{"compound": "BeCa3N2O", "space_group": "P4/mmm", "method": "HSE06", "wavenumber of the lowest-lying optical phonon at the Brillouin zone centre (negative if imaginary) [1/cm]": 127.9}
{"compound": "Ge4PbSn", "space_group": "P3m1", "method": "PET-OMAD-S (machine-learned potential)", "wavenumber of the lowest-lying optical phonon at the Brillouin zone centre (negative if imaginary) [1/cm]": 27.19}
{"compound": "Hf8W", "space_group": "I4/mmm", "method": "r2SCAN", "wavenumber of the lowest-lying optical phonon at the Brillouin zone centre (negative if imaginary) [1/cm]": -56.36}
{"compound": "AgIr4Ni3", "space_group": "P-4m2", "method": "MACE-MPA-0 (machine-learned potential)", "wavenumber of the lowest-lying optical phonon at the Brillouin zone centre (negative if imaginary) [1/cm]": 89.40}
{"compound": "Ni2CuAl4", "space_group": "I4/mmm", "method": "PBEsol", "wavenumber of the lowest-lying optical phonon at the Brillouin zone centre (negative if imaginary) [1/cm]": 77.11}
{"compound": "LiLuNiGe", "space_group": "F-43m", "method": "PBEsol", "wavenumber of the lowest-lying optical phonon at the Brillouin zone centre (negative if imaginary) [1/cm]": 163.2}
{"compound": "Cu6Ta7", "space_group": "R-3m", "method": "EAM (force field)", "wavenumber of the lowest-lying optical phonon at the Brillouin zone centre (negative if imaginary) [1/cm]": 21.17}
{"compound": "Ni2O6TaY", "space_group": "R3", "method": "CHGNet 0.3.0 (machine-learned potential)", "wavenumber of the lowest-lying optical phonon at the Brillouin zone centre (negative if imaginary) [1/cm]": 112.4}
{"compound": "C5H5FAtN", "space_group": "P21/m", "method": "r2SCAN+D4", "wavenumber of the lowest-lying optical phonon at the Brillouin zone centre (negative if imaginary) [1/cm]": 21.06, "average ε_∞": 3.238, "n_avg (long-wavelength limit, mean over directions)": 1.800}
{"compound": "C16H6N4O4", "space_group": "P21", "system": "at 4.5 GPa", "method": "HSE06+D3(BJ)", "wavenumber of the lowest-lying optical phonon at the Brillouin zone centre (negative if imaginary) [1/cm]": 42.22}
{"compound": "AgCa2MoO6", "space_group": "C2/m", "method": "MACE-MPA-0 (machine-learned potential)", "wavenumber of the lowest-lying optical phonon at the Brillouin zone centre (negative if imaginary) [1/cm]": -91.55}
{"compound": "Fe2MnNi5", "space_group": "Cmmm", "method": "MEAM (force field)", "wavenumber of the lowest-lying optical phonon at the Brillouin zone centre (negative if imaginary) [1/cm]": 99.65}
{"compound": "B12Ta", "space_group": "Fm-3m", "method": "PBEsol", "wavenumber of the lowest-lying optical phonon at the Brillouin zone centre (negative if imaginary) [1/cm]": 63.55}
{"compound": "AlAs2In4Sb3", "space_group": "Imm2", "method": "PBEsol", "wavenumber of the lowest-lying optical phonon at the Brillouin zone centre (negative if imaginary) [1/cm]": 33.40}
{"compound": "Li2MoS4", "space_group": "Fd-3m", "method": "PBEsol", "wavenumber of the lowest-lying optical phonon at the Brillouin zone centre (negative if imaginary) [1/cm]": 77.30, "birefringence (n_e − n_o)": 0.000}
{"compound": "GaAl2C", "space_group": "P63/mmc", "method": "MACE-MPA-0 (machine-learned potential)", "wavenumber of the lowest-lying optical phonon at the Brillouin zone centre (negative if imaginary) [1/cm]": 44.91}